Cs2MnCl6 (Fm-3m): theory against experiment

Lattice constant a
- calculated, GGA-PBEsol: 10.11 Å
- calculated, HSE06 hybrid DFT: 10.45 Å
- calculated, r2SCAN meta-GGA: 10.28 Å
- experiment: 10.17 Å (K2PtCl6 type, X-ray powder diffraction)